DFT results

With AM05, we obtain for a phosphorus-on-oxygen substitution (P_O) (site 3 of 4) in Ba2ZnO3 (C2/c, No. 15) (1 in 12) (remark: doubtful: it includes the strain energy of another functional's geometry) a substitution energy of 5.4 eV.
Calculations on Na substituting for Ni in NiSi2 (Fm-3m) (1 in 8) with HSE06 hybrid DFT yield a substitution energy of 5.0 eV.
Calculations on Zr substituting for Y in Mg2Y (I41/amd) (1 in 8) with MACE-MPA-0 (machine-learned potential) yield a substitution energy of 0.5 eV.
Calculations on Pb substituting for Ge in Mg2GeO4 (Fd-3m) (1 in 8) with HSE06 hybrid DFT yield a substitution energy of 3.5 eV.
With DFT (PBEsol), we obtain for a gadolinium-on-lead substitution (Gd_Pb) in rock salt PbTe (1 in 16) (remark: doubtful) a substitution energy of -2.2 eV.
With r2SCAN meta-GGA, we obtain for a gallium-on-tin substitution (Ga_Sn) in Cu2Sn (P4/nmm, No. 129) (1 in 8) a substitution energy of 0.1 eV.
With r²SCAN+D3(BJ), we obtain for an antimony-on-tellurium substitution (Sb_Te) in Mg3Se2Te (Cc, No. 9) (1 in 8) (remark: doubtful: it includes the strain energy of another functional's geometry) a substitution energy of 2.6 eV.
Calculations on a niobium-on-tungsten substitution (Nb_W) in a sheet of WMoSSe3 (1 in 6) with DFT (PBEsol) yield a substitution energy of -0.7 eV.
With r²SCAN+D3(BJ), we obtain for Bi substituting for Ta (site 3 of 4) in Ta4MoSe10 (Cm) (1 in 12) a substitution energy of 4.0 eV.
Calculations on Sb substituting for Ge (site 7 of 9) in Sn2Ge9Si (P3m1) (1 in 36) with optB88-vdW (remark: doubtful: it includes the strain energy of another functional's geometry) yield a substitution energy of 0.3 eV.
With r2SCAN meta-GGA, we obtain for a cadmium-on-silver substitution (Cd_Ag) in Ag2GeS3 (Cm, No. 8) (1 in 12) a substitution energy of -0.2 eV.
With DFT (PBEsol), we obtain for a ruthenium-on-vanadium substitution (Ru_V) in A15 V3Si (Pm-3n, No. 223) (1 in 24) a substitution energy of -1.0 eV.
Calculations on a sulfur-on-selenium substitution (S_Se) (site 7 of 8) in Ta2WMoSe8 (P1, No. 1) (1 in 16) with optB88-vdW (remark: doubtful: it includes the strain energy of another functional's geometry) yield a substitution energy of -0.8 eV.
Calculations on Sn substituting for Ga in Na3GaI4 (I4/mmm) (1 in 4) with r²SCAN+rVV10 yield a substitution energy of 1.4 eV.
Calculations on Rh substituting for Ge (site 2 of 2) in hexagonal FeGe (P6/mmm) (1 in 18) with PET-OMat-S (machine-learned potential) yield a substitution energy of 0.7 eV.
Calculations on Sn substituting for Sb (site 5 of 5) in Ga7As2Sb5 (Cm) (1 in 15) with GAM (remark: doubtful: it includes the strain energy of another functional's geometry) yield a substitution energy of 0.9 eV.
Calculations on a scandium-on-titanium substitution (Sc_Ti) in TiRuPtAl (P4mm, No. 99) (1 in 8) with GAM (remark: doubtful: it includes the strain energy of another functional's geometry) yield a substitution energy of -0.2 eV.
With vdW-DF3-opt2, we obtain for a platinum-on-gold substitution (Pt_Au) in BaAuCu (P-6m2, No. 187) (1 in 8) (remark: doubtful: it includes the strain energy of another functional's geometry) a substitution energy of -0.2 eV.
Calculations on a tellurium-on-iodine substitution (Te_I) in Sr2OI2 (Ibam, No. 72) (1 in 12) with TM (remark: doubtful: it includes the strain energy of another functional's geometry) yield a substitution energy of 2.3 eV.
Calculations on Si substituting for Al in TaFe2Al (P4/mmm) (1 in 8) with r2SCAN meta-GGA yield a substitution energy of 0.2 eV.
Calculations on a lead-on-indium substitution (Pb_In) (site 2 of 2) in InGa2N2As (P3m1, No. 156) (1 in 8) with mBEEF (remark: doubtful: it includes the strain energy of another functional's geometry) yield a substitution energy of 1.9 eV.
Calculations on a platinum-on-palladium substitution (Pt_Pd) (4-fold site) in Pd2Si (P31m, No. 157) (1 in 18) with DFT (PBEsol) yield a substitution energy of -0.1 eV.
With SevenNet-0 (machine-learned potential), we obtain for a carbon-on-nitrogen substitution (C_N) (site 2 of 2) in Sc5ZrN6 (C2/m, No. 12) (1 in 18) a substitution energy of 2.8 eV.
With DFT (PBEsol), we obtain for an aluminum-on-silicon substitution (Al_Si) (site 1 of 10) in SnSi5 (P3m1, No. 156) (1 in 30) a substitution energy of 0.3 eV.